First-principles data

## Pb5C4Ge in P3m1
LDA results
remark: doubtful: it includes the strain energy of another functional's geometry
enthalpy of formation: 1.32 eV atom⁻¹

## rhombohedral ScAlO3 (scandium orthoaluminate) in R-3c, rhombohedral
PBEsol results
remark: doubtful: the cell is unstable against strain in DFT
elastic modulus C11: 64.79 GPa
elastic modulus C12: 541.1 GPa
elastic modulus C13: 94.29 GPa
elastic modulus C33: 321.6 GPa
elastic modulus C44: 105.4 GPa

## orthorhombic SnAg2Au in Pmm2, orthorhombic
PBEsol results
electronic density of states near the Fermi level (within about 0.2 eV): 0.287 states/eV per atom

## HfNiPb in F-43m
LAK results
enthalpy of formation: -0.21 eV atom⁻¹